Calculated properties

crystal	system	method	result
intermediate in the aqueous cleavage of the Si-Br bond of Si(SiH3)3-Br (a cluster model of silicon after a halogen's etch) by HF2⁻	2 further explicit waters, etchant at 1 mol/L, associative path; at this point: adduct	B3LYP-D4/C-PCM	interatomic distance r(Si-Br) for the bond to the departing group 2.920 Å; new-bond length d(Si–F) 1.728 Å; ∠(new ligand–central atom–leaving group) 180 degrees
gas-phase reaction SiH2Cl2 + HBr → SiHBrCl2 + H2	-	ωB97X-D3(BJ)	Si-Br bond length in the first product (bond formed by the reaction) 2.19 Å; Mayer's bond order for the new silicon-bromine bond in the first-listed product 1.21; net atomic charge of Si in the first product by Hirshfeld partitioning 0.33 e; length of the hydrogen–hydrogen bond formed in the second reaction product 0.76 Å; Mayer bond order of the new H-H bond in the second product 1.00